Relaxed structures from a DFT study of an O vacancy near the interface of SiO2 on Si0.75Ge0.25(001) strained to Si

They can include metastable forms and reference structures, such as a clean host or a free molecule. Learned potentials proposed many of the starting structures, and made any amorphous part.

A periodic cell (Ge20H6O68Si113, charge +2), relaxed in r2SCAN:
207
Lattice="10.8886 0 0 0 10.8886 0 0.5327 0.1803 30.2467" pbc="T T T"
O 2.824 8.216 0.174
O 8.347 2.733 0.273
Si 1.672 7.123 0.628
Si 1.292 1.267 0.715
Si 4.394 4.128 0.682
Si 9.149 9.107 0.744
Si 3.939 9.338 0.659
Si 7.261 1.605 0.8
Si 7.458 7.383 0.761
Si 9.474 3.783 0.871
Si 2.812 5.432 1.883
Si 2.832 0.052 2.001
Si 8.333 5.537 1.977
Si 0.096 8.221 1.985
Si 5.59 8.21 1.951
Si 5.682 2.786 2.09
Si 8.301 10.858 2.099
Si 0.066 2.594 2.2
Si 4.219 1.414 3.344
Si 1.502 4.075 3.332
Si 4.209 6.793 3.271
Si 7.005 4.173 3.408
Si 9.703 6.819 3.385
Si 1.468 9.568 3.356
Si 6.858 9.562 3.407
Si 9.614 1.28 3.529
Si 2.877 2.769 4.727
Si 2.868 8.183 4.668
Si 8.297 8.198 4.718
Ge 5.512 0.028 4.797
Si 8.308 2.765 4.79
Ge 0.137 5.417 4.768
Ge 5.536 5.465 4.758
Ge 0.121 10.826 4.861
Ge 1.531 6.84 6.13
Ge 6.942 6.856 6.147
Si 4.152 9.512 6.14
Ge 1.515 1.405 6.152
Ge 6.925 1.417 6.178
Si 4.191 4.092 6.157
Si 9.659 4.07 6.18
Si 9.604 9.484 6.197
Si 8.296 5.441 7.522
Si 2.862 5.454 7.545
Si 5.536 8.205 7.53
Si 10.998 8.157 7.537
Si 2.839 10.881 7.535
Si 11.009 2.733 7.561
Si 5.539 2.765 7.555
Si 8.284 10.894 7.552
Si 4.171 1.391 8.87
Si 9.63 1.379 8.909
Si 1.505 4.075 8.889
Si 6.94 4.095 8.889
Si 4.196 6.842 8.899
Si 9.639 6.799 8.879
Si 1.47 9.522 8.879
Si 6.903 9.543 8.891
Si 8.279 8.17 10.219
Si 2.864 2.744 10.276
Si 8.288 2.757 10.281
Ge 5.561 5.45 10.28
Ge 10.986 5.404 10.265
Si 2.837 8.205 10.267
Ge 5.51 10.916 10.267
Ge 10.985 10.867 10.288
Ge 1.496 6.794 11.649
Si 9.581 9.486 11.632
Ge 1.504 1.38 11.678
Ge 6.88 1.428 11.679
Si 4.209 4.081 11.675
Si 9.636 4.068 11.697
Ge 6.961 6.834 11.688
Si 4.145 9.573 11.669
Si 2.883 5.43 13.043
Si 10.916 8.1 12.978
Si 5.536 8.239 12.981
Si 8.216 10.849 12.969
Si 10.997 2.717 13.054
Si 5.533 2.796 13.134
Si 8.313 5.431 13.092
Si 2.831 10.906 13.119
Si 9.561 1.304 14.285
Si 4.229 6.887 14.335
Si 1.379 9.432 14.283
Si 1.521 4.061 14.384
Si 6.867 9.55 14.383
Si 4.17 1.439 14.505
Si 6.966 4.124 14.502
Si 9.634 6.801 14.474
Si 10.872 10.748 15.579
Si 2.772 8.168 15.657
Si 8.275 8.259 15.745
Si 8.344 2.666 15.775
Ge 11.07 5.415 15.803
Ge 5.719 5.722 15.791
Ge 5.569 10.951 15.843
Si 2.998 2.963 15.892
O 1.091 0.851 16.277
Si 10.12 3.597 16.993
Si 4.139 4.6 17.028
Si 3.925 9.671 16.987
Si 1.792 6.593 17.087
Si 9.394 9.772 17.1
Si 7.242 1.138 17.187
Si 0.841 1.97 17.42
O 2.346 2.59 17.416
Ge 6.886 7.206 17.352
O 2.984 5.603 17.627
O 8.332 10.904 17.679
H 3.029 10.566 17.769
O 4.892 3.917 18.336
H 9.827 3.952 18.399
O 1.1 7.251 18.407
O 9.963 8.987 18.429
Si 5.298 8.594 18.452
O 6.658 1.91 18.557
O 7.543 4.388 18.604
O 0.358 1.177 18.752
Si 6.293 3.43 18.911
Si 8.027 5.924 19.025
O 9.575 6.415 19.07
Si 10.618 7.678 19.127
O 5.99 9.809 19.343
O 4.542 7.601 19.531
Si 11.013 1.171 20.342
O 5.952 3.573 20.635
O 7.655 5.777 20.631
O 9.428 1.137 20.745
O 11.006 8.07 20.651
O 4.929 0.871 20.856
O 0.813 2.514 20.899
Si 5.765 10.332 20.853
O 0.782 10.691 20.931
Si 4.506 7.587 21.141
O 3.398 2.986 21.152
Si 4.831 2.369 21.427
Si 6.483 5.127 21.493
O 7.151 10.757 21.523
O 5.379 6.273 21.617
O 5.051 9.064 21.633
Si 11.005 9.375 21.608
O 1.684 4.906 21.655
O 3.027 7.276 21.71
Si 1.907 3.294 21.775
Si 8.679 0.212 21.859
O 9.455 9.694 21.959
Si 2.378 6.055 22.562
O 5.327 2.46 22.945
O 6.93 4.492 22.891
O 0.884 9.087 22.994
O 8.721 0.992 23.266
O 1.781 2.714 23.27
O 3.571 5.3 23.362
O 1.354 6.625 23.669
Si 6.216 3.422 23.917
H 2.066 3.217 24.042
Si 0.716 8.016 24.183
O 10.027 7.746 24.465
Si 8.153 1.182 24.756
O 7.237 2.526 24.755
O 5.306 4.248 24.94
Si 3.947 5.123 24.919
Si 8.711 7.31 25.241
O 7.284 10.758 25.176
O 2.721 4.261 25.534
O 1.375 8.54 25.54
O 4.155 6.564 25.594
O 9.391 1.433 25.749
O 8.809 5.825 25.858
O 5.603 8.775 25.965
H 2.784 10.594 26.002
O 8.174 8.475 26.223
Si 6.971 9.596 26.267
O 0.764 2.731 26.381
Si 2.168 9.429 26.647
Si 4.631 7.673 26.68
Si 10.195 2.227 26.901
Si 2.026 3.617 26.851
O 3.335 8.454 27.25
O 9.365 3.577 27.283
Si 8.986 5.148 27.345
O 3.105 2.669 27.576
O 5.25 4.217 27.69
O 6.919 10.278 27.718
O 1.621 4.839 27.811
O 5.448 6.877 27.833
O 1.129 9.934 27.78
O 5.347 1.509 28
O 10.164 6.027 28.04
O 10.408 1.175 28.112
O 7.595 5.325 28.118
Si 4.539 2.877 28.285
Si 6.018 5.469 28.399
Si 6.123 0.315 28.779
Si 0.607 5.549 28.845
Si 11.063 10.744 28.81
O 9.936 9.737 29.406
O 1.406 6.766 29.534
H 7.703 7.337 29.572
O 5.079 10.257 29.571
O 7.198 1.016 29.741
O 4.382 3.164 29.87
O 10.988 4.45 29.903
H 2.325 2.392 29.962
O 5.767 5.387 29.999
O 0.995 0.306 30.122

A periodic cell (Ge20H6O68Si113, charge +2), relaxed in r2SCAN:
207
Lattice="10.8886 0 0 0 10.8886 0 0.5327 0.1803 30.2467" pbc="T T T"
O 2.799 8.176 0.107
O 8.31 2.681 0.221
Si 1.631 7.083 0.515
Si 3.937 9.292 0.547
Si 1.27 1.254 0.645
Si 4.405 4.089 0.557
Si 7.236 1.52 0.685
Si 7.44 7.346 0.721
Si 9.123 9.085 0.703
Si 9.423 3.766 0.77
Si 2.81 5.398 1.793
Si 2.829 0.021 1.913
Si 8.31 5.502 1.946
Si 0.086 8.188 1.93
Si 5.572 8.184 1.905
Si 5.673 2.741 2.003
Si 0.054 2.605 2.12
Si 8.284 10.83 2.07
Si 4.193 6.76 3.208
Si 4.211 1.382 3.276
Si 1.502 4.061 3.269
Si 9.698 6.789 3.339
Si 1.475 9.538 3.287
Si 6.987 4.121 3.351
Si 6.845 9.531 3.372
Si 9.615 1.279 3.46
Si 2.871 8.159 4.638
Si 2.874 2.745 4.685
Ge 0.148 5.4 4.738
Ge 5.532 5.438 4.717
Si 8.297 8.172 4.698
Si 8.311 2.745 4.764
Ge 0.128 10.812 4.806
Ge 5.508 10.902 4.767
Ge 1.52 1.38 6.122
Si 4.196 4.067 6.123
Ge 1.539 6.819 6.109
Ge 6.945 6.821 6.123
Si 4.162 9.49 6.116
Ge 6.934 1.393 6.153
Si 9.67 4.051 6.153
Si 9.62 9.472 6.161
Si 5.557 2.753 7.549
Si 2.881 5.436 7.542
Si 8.315 5.42 7.524
Si 11.017 8.149 7.533
Si 5.55 8.184 7.531
Si 2.853 10.864 7.533
Si 8.303 10.878 7.548
Si 0.134 2.717 7.559
Si 4.195 1.377 8.864
Si 9.649 1.363 8.915
Si 1.528 4.059 8.889
Si 6.962 4.076 8.899
Si 4.215 6.82 8.909
Si 9.663 6.787 8.877
Si 1.492 9.507 8.888
Si 6.929 9.524 8.891
Si 8.31 8.156 10.245
Si 2.899 2.734 10.296
Si 8.313 2.74 10.32
Ge 5.591 5.436 10.319
Ge 11.024 5.404 10.291
Si 2.866 8.193 10.303
Ge 5.541 10.908 10.288
Ge 11.012 10.858 10.321
Ge 1.553 1.365 11.7
Ge 6.903 1.413 11.725
Si 4.24 4.061 11.717
Si 9.676 4.064 11.72
Ge 1.534 6.785 11.699
Ge 6.994 6.831 11.723
Si 9.613 9.468 11.668
Si 4.186 9.565 11.701
Si 5.58 8.243 13.048
Si 8.237 10.817 13.026
Si 11.065 2.721 13.089
Si 2.94 5.431 13.114
Si 8.361 5.434 13.139
Si 10.96 8.104 13.052
Si 5.558 2.78 13.213
Si 2.884 10.905 13.178
Si 9.623 1.29 14.272
Si 1.585 4.056 14.45
Si 4.298 6.887 14.42
Si 1.452 9.43 14.356
Si 7.002 4.142 14.546
Si 9.672 6.803 14.545
Si 6.9 9.533 14.489
Si 4.209 1.412 14.613
Si 10.924 10.763 15.623
Si 8.406 2.652 15.742
Si 2.835 8.158 15.758
Ge 11.121 5.41 15.872
Ge 5.818 5.764 15.909
Si 8.303 8.227 15.871
Si 3.063 2.983 16.008
Ge 5.597 10.914 15.995
O 1.091 0.937 16.287
Si 10.096 3.624 17.037
Si 4.256 4.617 17.148
Si 7.333 1.187 17.222
Si 1.844 6.578 17.187
Si 3.983 9.581 17.187
Si 9.457 9.776 17.155
Si 0.836 2.004 17.487
O 2.343 2.628 17.49
Ge 7.002 7.19 17.599
O 3.066 5.615 17.702
O 8.403 10.923 17.697
H 3.034 10.511 17.862
O 5.093 4.018 18.401
H 9.636 4.011 18.381
O 6.883 2.074 18.51
O 1.138 7.228 18.494
O 10.038 8.984 18.46
Si 5.399 8.566 18.725
O 0.347 1.155 18.772
Si 6.388 3.462 19.193
O 7.607 4.538 19.275
O 9.642 6.467 19.319
Si 10.687 7.717 19.252
O 5.949 9.922 19.484
Si 8.068 6.081 19.555
O 4.956 7.536 19.931
Si 10.973 1.302 20.368
O 9.386 1.283 20.734
O 5.896 3.169 20.679
O 11.126 8.235 20.714
O 0.734 2.714 20.764
O 4.655 0.87 21.02
Si 5.671 10.511 20.98
O 7.815 6.4 21.143
O 0.75 10.88 21.069
O 3.294 3.059 21.247
O 7.075 0.142 21.546
Si 4.734 2.414 21.504
O 1.651 5.086 21.525
Si 4.705 7.755 21.535
Si 1.799 3.463 21.719
Si 10.964 9.531 21.675
Si 8.629 0.356 21.841
O 3.167 7.349 21.811
O 9.37 9.802 21.848
O 5.006 9.316 21.853
Si 2.374 6.134 22.526
O 5.681 6.876 22.484
Si 7.165 6.215 22.652
O 5.221 2.577 23.04
O 7.025 4.618 22.987
O 0.747 9.212 23.102
O 1.43 2.957 23.204
O 8.753 1.045 23.289
O 3.478 5.239 23.309
O 1.345 6.709 23.621
Si 6.212 3.538 23.894
H 1.885 3.315 23.973
O 9.847 7.598 24.14
Si 0.518 7.992 24.142
Si 8.405 7.079 24.641
Si 8.062 1.213 24.732
O 7.192 2.578 24.747
O 5.315 4.392 24.939
Si 3.882 5.117 24.858
O 7.135 10.795 25.066
O 2.703 4.195 25.499
O 3.963 6.582 25.518
O 8.647 5.767 25.61
O 7.797 8.283 25.597
O 1.002 8.43 25.616
O 9.273 1.376 25.795
H 2.567 10.426 25.799
O 5.329 8.855 25.933
Si 6.818 9.515 26.02
O 0.715 2.678 26.375
Si 4.439 7.672 26.612
Si 1.946 9.344 26.569
Si 2.006 3.549 26.803
Si 10.109 2.239 26.864
Si 8.916 5.201 27.103
O 9.299 3.618 27.168
O 3.111 8.386 27.214
O 3.103 2.602 27.526
O 6.936 10.128 27.546
O 5.278 4.134 27.62
O 5.294 6.836 27.732
O 1.033 9.996 27.744
O 1.614 4.764 27.792
O 10.153 6.031 27.799
O 5.371 1.418 27.922
O 7.56 5.428 27.961
O 10.315 1.242 28.143
Si 4.56 2.793 28.19
Si 5.98 5.461 28.256
Si 6.17 0.184 28.619
Si 0.53 5.543 28.691
Si 10.974 10.786 28.774
O 1.325 6.745 29.448
O 9.867 9.753 29.384
H 7.695 7.283 29.535
O 5.125 10.147 29.46
O 7.23 0.881 29.634
O 4.411 3.086 29.791
O 10.844 4.497 29.781
H 2.318 2.362 29.884
O 5.758 5.357 29.88
O 0.917 0.306 30.108

A periodic cell (Ge20H6O68Si113), relaxed in r2SCAN:
207
Lattice="10.8886 0 0 0 10.8886 0 0.5327 0.1803 30.2467" pbc="T T T"
O 2.828 8.217 0.176
O 8.342 2.733 0.276
Si 1.673 7.119 0.61
Si 3.947 9.342 0.641
Si 1.294 1.278 0.709
Si 4.414 4.12 0.655
Si 9.157 9.115 0.748
Si 7.263 1.597 0.795
Si 7.465 7.392 0.757
Si 9.465 3.795 0.856
Si 2.822 5.427 1.855
Si 5.593 8.217 1.942
Si 2.837 0.056 1.986
Si 8.33 5.542 1.97
Si 0.105 8.217 1.976
Si 5.688 2.785 2.081
Si 8.305 10.863 2.1
Si 0.059 2.606 2.187
Si 4.222 1.415 3.339
Si 1.508 4.079 3.318
Si 4.212 6.791 3.26
Si 1.475 9.57 3.35
Si 7.007 4.174 3.406
Si 9.706 6.82 3.379
Si 6.861 9.564 3.407
Si 9.62 1.286 3.529
Si 2.879 2.773 4.714
Ge 5.536 5.464 4.747
Si 2.874 8.184 4.652
Si 8.301 8.201 4.709
Ge 5.514 0.029 4.791
Si 8.314 2.769 4.781
Ge 0.142 5.417 4.756
Ge 0.127 10.829 4.849
Ge 1.521 1.409 6.149
Ge 1.535 6.844 6.123
Ge 6.945 6.857 6.142
Si 4.154 9.512 6.137
Ge 6.929 1.422 6.174
Si 4.191 4.093 6.155
Si 9.663 4.072 6.178
Si 9.608 9.487 6.192
Si 5.541 2.767 7.546
Si 8.299 5.444 7.513
Si 2.864 5.457 7.535
Si 5.54 8.206 7.521
Si 11 8.159 7.526
Si 2.842 10.884 7.526
Si 8.287 10.896 7.543
Si 11.013 2.735 7.553
Si 4.175 1.391 8.869
Si 9.633 1.381 8.907
Si 1.507 4.079 8.888
Si 6.943 4.097 8.887
Si 4.198 6.843 8.897
Si 9.643 6.802 8.877
Si 1.471 9.524 8.876
Si 6.907 9.546 8.889
Si 8.284 8.173 10.213
Si 2.868 2.747 10.268
Si 8.291 2.759 10.274
Ge 10.988 5.406 10.26
Ge 5.563 5.451 10.274
Si 2.84 8.208 10.259
Ge 5.514 10.917 10.263
Ge 10.986 10.867 10.283
Ge 1.498 6.798 11.649
Si 9.584 9.487 11.634
Ge 1.507 1.382 11.676
Ge 6.885 1.43 11.681
Si 4.211 4.082 11.676
Si 9.637 4.07 11.696
Ge 6.963 6.837 11.686
Si 4.147 9.574 11.669
Si 2.885 5.432 13.042
Si 10.919 8.102 12.981
Si 5.537 8.241 12.98
Si 8.22 10.851 12.971
Si 11 2.719 13.05
Si 5.535 2.797 13.136
Si 8.315 5.434 13.09
Si 2.834 10.908 13.117
Si 9.567 1.307 14.288
Si 4.234 6.887 14.337
Si 1.382 9.437 14.289
Si 1.523 4.062 14.386
Si 6.868 9.552 14.386
Si 4.171 1.439 14.511
Si 6.968 4.129 14.506
Si 9.633 6.803 14.479
Si 10.872 10.75 15.586
Si 2.777 8.169 15.659
Si 8.347 2.668 15.776
Ge 11.07 5.411 15.808
Ge 5.722 5.727 15.801
Si 8.268 8.256 15.752
Si 2.996 2.963 15.897
Ge 5.569 10.951 15.851
O 1.085 0.844 16.304
Si 10.122 3.591 17.003
Si 4.145 4.597 17.035
Si 3.931 9.664 17
Si 1.793 6.594 17.088
Si 9.39 9.771 17.1
Si 7.242 1.147 17.195
O 2.344 2.592 17.421
Ge 6.885 7.211 17.372
Si 0.841 1.962 17.45
O 2.986 5.603 17.625
O 8.333 10.909 17.675
H 3.026 10.567 17.762
O 4.899 3.916 18.336
H 9.819 3.958 18.402
O 1.099 7.256 18.401
O 9.965 8.986 18.421
Si 5.299 8.6 18.483
O 6.667 1.924 18.557
O 7.541 4.399 18.617
O 0.369 1.18 18.787
Si 6.293 3.438 18.947
Si 8.03 5.928 19.049
O 9.579 6.419 19.064
Si 10.622 7.685 19.139
O 5.991 9.826 19.352
O 4.553 7.609 19.562
Si 11.023 1.175 20.388
O 5.957 3.57 20.643
O 11.019 8.081 20.648
O 7.676 5.787 20.651
O 4.909 0.889 20.841
O 9.438 1.166 20.78
O 0.836 2.523 20.916
Si 5.761 10.361 20.865
O 0.779 10.689 20.972
O 3.407 3.011 21.159
Si 4.513 7.606 21.182
Si 4.838 2.386 21.435
O 7.143 10.82 21.512
Si 6.523 5.178 21.567
O 5.396 6.297 21.643
O 5.045 9.096 21.64
Si 10.987 9.364 21.647
O 1.692 4.93 21.656
O 3.033 7.291 21.731
Si 1.922 3.323 21.793
Si 8.676 0.222 21.881
O 9.423 9.689 21.902
Si 2.364 6.079 22.595
O 6.95 4.438 22.901
O 5.328 2.441 22.952
O 0.83 9.061 23.034
O 8.733 0.964 23.299
O 1.8 2.743 23.285
O 3.569 5.309 23.367
O 1.339 6.627 23.688
Si 6.22 3.396 23.941
H 2.06 3.252 24.063
Si 0.568 7.966 24.226
O 9.927 7.675 24.432
Si 8.152 1.145 24.797
O 7.225 2.487 24.773
O 5.286 4.219 24.938
Si 3.952 5.131 24.925
Si 8.355 7.197 24.867
O 7.286 10.74 25.218
O 2.717 4.272 25.538
O 4.166 6.561 25.604
O 1.294 8.504 25.56
O 9.4 1.445 25.766
O 8.769 5.773 25.767
O 5.539 8.837 26.04
H 2.76 10.524 25.98
O 8.133 8.361 26.163
Si 7.022 9.501 26.27
O 0.781 2.724 26.402
Si 2.122 9.376 26.636
Si 4.617 7.68 26.697
Si 10.19 2.26 26.914
Si 2.044 3.614 26.859
Si 8.991 5.209 27.233
O 9.383 3.608 27.297
O 3.275 8.396 27.263
O 3.149 2.667 27.556
O 5.311 4.199 27.685
O 6.978 10.236 27.731
O 1.126 9.946 27.788
O 1.656 4.814 27.853
O 5.418 6.866 27.857
O 5.386 1.489 27.984
O 10.19 6.04 27.99
O 10.405 1.201 28.131
O 7.638 5.364 28.124
Si 4.587 2.863 28.261
Si 6.064 5.475 28.38
Si 6.161 0.279 28.747
Si 0.595 5.559 28.816
Si 11.06 10.76 28.802
O 9.937 9.76 29.423
O 1.399 6.771 29.528
H 7.717 7.345 29.57
O 5.091 10.25 29.558
O 7.199 0.994 29.752
O 4.415 3.145 29.853
O 10.98 4.481 29.908
H 2.341 2.411 29.969
O 5.799 5.373 29.99
O 1.001 0.318 30.119

A periodic cell (Ge20H6O68Si113, charge +1, net moment 1 μB), relaxed in r2SCAN:
207
Lattice="10.8886 0 0 0 10.8886 0 0.5327 0.1803 30.2467" pbc="T T T"
O 2.828 8.217 0.175
O 8.344 2.736 0.273
Si 1.675 7.124 0.632
Si 1.295 1.279 0.724
Si 4.399 4.126 0.684
Si 3.941 9.341 0.662
Si 7.263 1.606 0.807
Si 7.461 7.392 0.768
Si 9.156 9.114 0.754
Si 9.468 3.79 0.874
Si 2.814 5.431 1.878
Si 2.834 0.056 2
Si 8.333 5.541 1.978
Si 0.101 8.221 1.987
Si 5.591 8.216 1.953
Si 5.686 2.788 2.092
Si 8.302 10.863 2.102
Si 0.059 2.6 2.202
Si 4.221 1.416 3.349
Si 1.503 4.078 3.334
Si 4.211 6.793 3.274
Si 7.007 4.176 3.414
Si 9.705 6.821 3.389
Si 1.47 9.571 3.362
Si 6.859 9.565 3.413
Si 9.615 1.282 3.539
Si 2.878 2.773 4.723
Si 2.87 8.184 4.662
Si 8.299 8.201 4.715
Ge 5.513 0.03 4.797
Si 8.311 2.768 4.788
Ge 0.138 5.418 4.767
Ge 5.536 5.464 4.756
Ge 0.123 10.829 4.859
Ge 1.532 6.844 6.131
Ge 6.944 6.858 6.148
Si 4.152 9.513 6.142
Ge 1.518 1.409 6.155
Ge 6.927 1.422 6.18
Si 4.19 4.093 6.162
Si 9.659 4.071 6.184
Si 9.605 9.486 6.199
Si 8.296 5.443 7.516
Si 2.862 5.456 7.539
Si 5.538 8.206 7.524
Si 10.997 8.158 7.531
Si 2.839 10.883 7.529
Si 8.285 10.896 7.547
Si 11.01 2.735 7.556
Si 5.539 2.766 7.551
Si 4.172 1.39 8.87
Si 9.631 1.38 8.909
Si 1.505 4.078 8.889
Si 6.94 4.097 8.888
Si 4.197 6.843 8.898
Si 9.64 6.8 8.878
Si 1.469 9.524 8.877
Si 6.904 9.545 8.89
Si 8.281 8.171 10.212
Si 2.865 2.745 10.268
Si 8.289 2.758 10.273
Ge 10.985 5.404 10.26
Ge 5.56 5.45 10.273
Si 2.838 8.207 10.258
Ge 5.51 10.916 10.262
Ge 10.984 10.867 10.282
Ge 1.496 6.796 11.644
Si 9.581 9.486 11.63
Ge 1.504 1.381 11.674
Ge 6.882 1.428 11.676
Si 4.209 4.081 11.672
Si 9.635 4.068 11.694
Ge 6.961 6.835 11.684
Si 4.144 9.573 11.667
Si 10.997 2.717 13.048
Si 2.881 5.431 13.036
Si 10.916 8.101 12.973
Si 5.535 8.238 12.975
Si 8.217 10.85 12.965
Si 5.533 2.795 13.128
Si 8.312 5.431 13.085
Si 2.831 10.906 13.113
Si 9.564 1.303 14.283
Si 4.228 6.886 14.33
Si 1.378 9.434 14.281
Si 1.52 4.061 14.379
Si 6.866 9.55 14.378
Si 4.17 1.439 14.502
Si 6.966 4.123 14.498
Si 9.633 6.801 14.469
Si 10.871 10.747 15.579
Si 2.771 8.166 15.653
Si 8.272 8.257 15.741
Si 8.343 2.665 15.771
Ge 11.069 5.413 15.799
Ge 5.717 5.72 15.788
Ge 5.568 10.95 15.838
Si 2.995 2.962 15.886
O 1.088 0.843 16.291
Si 10.118 3.594 16.991
Si 4.137 4.598 17.023
Si 3.926 9.668 16.985
Si 1.79 6.591 17.082
Si 9.39 9.769 17.095
Si 7.241 1.137 17.182
Ge 6.883 7.205 17.35
Si 0.84 1.968 17.427
O 2.344 2.591 17.414
O 2.983 5.602 17.626
O 8.33 10.902 17.677
H 3.03 10.563 17.767
O 4.889 3.913 18.333
H 9.822 3.954 18.395
O 1.097 7.248 18.403
O 9.961 8.985 18.426
Si 5.296 8.593 18.452
O 6.657 1.909 18.554
O 7.539 4.387 18.603
O 0.366 1.185 18.768
Si 6.289 3.428 18.909
Si 8.023 5.923 19.024
O 9.572 6.414 19.07
Si 10.616 7.677 19.126
O 5.989 9.809 19.344
O 4.539 7.602 19.533
Si 11.014 1.17 20.358
O 5.949 3.57 20.633
O 7.654 5.773 20.63
O 11.007 8.069 20.647
O 9.427 1.141 20.755
O 4.92 0.87 20.851
O 0.813 2.511 20.923
Si 5.762 10.334 20.853
O 0.777 10.687 20.945
Si 4.503 7.587 21.144
O 3.396 2.987 21.156
Si 4.83 2.368 21.427
Si 6.483 5.127 21.496
O 7.145 10.769 21.521
O 5.377 6.272 21.614
O 5.048 9.065 21.633
Si 10.996 9.366 21.618
O 1.685 4.909 21.663
O 3.025 7.277 21.714
Si 1.909 3.298 21.79
Si 8.675 0.21 21.864
O 9.441 9.685 21.941
Si 2.374 6.06 22.575
O 5.329 2.453 22.943
O 6.928 4.483 22.888
O 0.863 9.074 23.005
O 8.722 0.978 23.274
O 1.797 2.721 23.286
O 3.572 5.303 23.366
O 1.353 6.625 23.679
Si 6.217 3.415 23.919
H 2.067 3.23 24.06
Si 0.672 8.001 24.201
O 10.001 7.716 24.455
Si 8.156 1.174 24.769
O 7.238 2.518 24.752
O 5.3 4.238 24.937
Si 3.95 5.126 24.924
Si 8.605 7.28 25.136
O 7.287 10.759 25.195
O 2.719 4.271 25.54
O 1.352 8.533 25.546
O 4.17 6.564 25.594
O 9.401 1.445 25.746
O 8.783 5.819 25.844
O 5.592 8.791 25.987
H 2.783 10.57 25.995
O 8.17 8.451 26.202
Si 6.992 9.573 26.278
O 0.774 2.732 26.393
Si 2.157 9.415 26.647
Si 4.633 7.675 26.689
Si 10.197 2.241 26.906
Si 2.037 3.618 26.862
O 9.371 3.591 27.278
Si 8.991 5.171 27.319
O 3.32 8.435 27.251
O 3.129 2.669 27.567
O 5.279 4.212 27.689
O 6.94 10.266 27.73
O 1.64 4.831 27.834
O 5.448 6.873 27.838
O 1.131 9.943 27.781
O 5.365 1.502 27.995
O 10.183 6.031 28.021
O 10.404 1.181 28.112
O 7.615 5.338 28.133
Si 4.562 2.873 28.282
Si 6.037 5.47 28.403
Si 6.136 0.305 28.78
Si 0.608 5.553 28.846
Si 11.065 10.753 28.812
O 9.943 9.748 29.417
O 1.406 6.77 29.538
H 7.708 7.347 29.579
O 5.083 10.255 29.57
O 7.2 1.013 29.749
O 4.399 3.16 29.866
O 10.982 4.458 29.906
H 2.336 2.412 29.98
O 5.774 5.386 30.001
O 1.006 0.324 30.114
